Within HSE06, cubic CaKSb (space group F4̄3m, no. 216) is found to have a calculated band gap of 2.1 eV.
triclinic N₂S₄O₄ (space group P1, no. 1) was studied in HSE06, where its calculated band gap equals 2.3 eV.
Within HSE06, hexagonal CrAuSe₂ (space group P6₃/mmc, no. 194) is found to have a calculated band gap of 1.2 eV.
tetragonal La₂SrSe₄ (space group I4̄2d, no. 122) was studied in HSE06, where its calculated band gap equals 2.7 eV.
CsInF3 (space group Fm-3m) was studied in HSE06, where its calculated band gap equals 3.9 eV.
Within PBE, orthorhombic cesium orthovanadate (Cs₃VO₄) (space group Pmn2₁, no. 31) is found to have a calculated band gap of 3.3 eV.
Within HSE06, orthorhombic Hf₂CaSrO₆ (space group Pmc2₁, no. 26) is found to have a calculated band gap of 6.0 eV.
triclinic VZn₃SiN₅ (space group P1, no. 1) was studied in HSE06, where its calculated band gap equals 2.8 eV.
hexagonal InBaI₂Cl (space group P6̄m2, no. 187) was studied in r2SCANh, where its calculated band gap equals 3.5 eV.
Within HSE06, α-yttrium fluorosulfide is found to have a calculated band gap of 2.3 eV.
TaAs2 (space group C2/m) was studied in r2SCAN, where its calculated band gap equals 0.0 eV.
hexagonal In₂CaP₂ (space group P6₃/mmc, no. 194) was studied in DD-r2SCANH with spin-orbit coupling, where its calculated band gap equals 1.3 eV.
tetragonal Sn₂MnO₆ (space group P4̄2₁m, no. 113) was studied in r2SCAN+U, where its calculated band gap equals 1.2 eV.
Within HSE06, hexagonal CuKTe (space group P6₃/mmc, no. 194) is found to have a calculated band gap of 1.6 eV.
Na-ordered γ-Co₂NaO₄ was studied in r2SCAN+rVV10, where its calculated band gap equals 0.0 eV.
Within GW (G0W0@r2SCAN), OsAsTe (space group P21/c) (start: r²SCAN) is found to have a calculated band gap of 1.7 eV.
Within optB86b-vdW, rhombohedral AsSeI (space group R3̄m, no. 166) is found to have a calculated band gap of 0.9 eV.
Within r2SCAN, cubic AlNiTiLi (space group F4̄3m, no. 216) is found to have a calculated band gap of 0.9 eV.
Within r2SCAN, cubic Y₃PS₃ (space group Pm3̄m, no. 221) is found to have a calculated band gap of 0.5 eV.
Within HSE06, monoclinic ordered Hf₀.₅Ti₀.₅O₂ (space group P2/c, no. 13) is found to have a calculated band gap of 5.0 eV. Experiment gives Hf0.5Ti0.5O2 (orthorhombic, Pbcn) an optical gap of 3.42 eV (nanostructure, nanocrystalline sputtered film, allowed indirect transition, optical transmission).
UTa4C5 (space group C2/m) was studied in r2SCAN, where its calculated band gap equals 0.0 eV.
cubic magnesium sulfate (MgSO₄) (space group P4̄3m, no. 215) was studied in HSE06, where its calculated band gap equals 7.0 eV.
monoclinic fergusonite lutetium niobate was studied in HSE06 with spin-orbit coupling, where its calculated band gap equals 5.2 eV.
tetragonal CrNaCs₂F₅ (space group P4/mmm, no. 123) was studied in r2SCAN, where its calculated band gap equals 2.4 eV.